In4BAs5 in #160, at the lattice parameters of In4BSb5
functional: HSEsol+SOC
calculated band gap: 0.19 eV